Simulation summary

BiSbO3 (No. 62)
functional: r²SCAN+rVV10
net moment: 0.00 μB per atom

Mg2Sc2Sn2O9 (No. 158)
functional: HSE06 hybrid DFT
net moment: 0.00 μB per atom

PtSi23O48 (No. 65)
functional: r²SCAN0
net moment: 0.00 μB per atom

PtGe2 (No. 64)
functional: r2SCAN meta-GGA
net moment: 0.00 μB per atom

Ca2Cu2Si (I4/mmm)
functional: r2SCAN meta-GGA
net moment: 0.00 μB per atom

Na5WSbSe2S6 (No. 6)
functional: r2SCAN meta-GGA
net moment: 0.00 μB per atom

BaLaCuTiO6 (No. 123)
functional: r2SCAN meta-GGA
net moment: 0.00 μB per atom

Ca7La4Ge6 (C2/m)
functional: r2SCAN meta-GGA
remark: the magnetic order is undecided
net moment: 0.00 μB per atom